Simulation summary

Q: What does PBEsol give for tetragonal Mg₂Hf₂Ti (I4/mmm)?
A: The density of states within about 0.2 eV of the Fermi energy is 0.710 states/eV per atom, the Voigt–Reuss–Hill shear modulus is 42.65 GPa, the E_VRH is 106.8 GPa, the second-order elastic constant C11 is 161.6 GPa, the second-order elastic constant C12 is 18.50 GPa and the second-order elastic constant C13 is 47.33 GPa.